| crystal | space group | system | theory | remark | result |
|---|---|---|---|---|---|
| Ag$_2$CdSiSe$_4$ | No. 121 | +0.5% uniaxial strain along [001] | r²SCAN | without LO-TO splitting | top optical phonon 408 cm-1 |
| zinc-blende GaP | F-43m | - | PBEsol | - | highest zone-centre vibration of the computed cell 359.2 cm⁻¹ |
| ordered In$_{0.25}$Ga$_{0.5}$Al$_{0.25}$As | No. 160 | - | r²SCAN | - | calculated smallest direct gap 0.490 eV |
| ZrTaW$_2$Ge$_2$ | No. 99 | on the lattice of ZrTaV2Ge2 | r²SCAN | - | lowest optical phonon at the zone centre (negative if imaginary) 98.66 cm⁻¹ |
| In2AuAlSb2P2 | P1 | - | PBEsol | - | mean electron mass 0.07 m_e |
| ordered Mg$_{0.4}$Cd$_{0.4}$Zn$_{0.2}$Se | No. 44 | on the lattice of Mg2Cd2ZnS5 | M06-SX | - | calculated band gap 3.01 eV |
| VRuAs | No. 216 | - | r²SCAN | - | bulk modulus 198 GPa |
| HfAgNiCu | No. 47 | - | PET-OMat-S (machine-learned potential) | - | energy of formation -0.03 eV/atom |
| SrVO$_2$ | No. 166 | on the lattice of CaVO2 | PBEsol | - | density of states within about 0.2 eV of the Fermi level 1.037 states/eV per atom; mean Fermi velocity 1.130 10⁵ m/s; spin polarisation near the Fermi level 78.47 %; largest spin moment on one atom 1.839 μB |
| RbCu$_3$TeSe | No. 156 | - | r²SCAN | without LO-TO splitting | top optical phonon 314 cm-1 |
| VCo$_2$Zn | No. 123 | +3% shear strain between [110] and [001] | r²SCAN | without LO-TO splitting | top optical phonon 295 cm-1 |
| Si$_6$CSn$_2$Ge$_3$ | No. 5 | - | SevenNet-0 (machine-learned potential) | - | lowest optical phonon at the zone centre (negative if imaginary) 68.76 cm⁻¹ |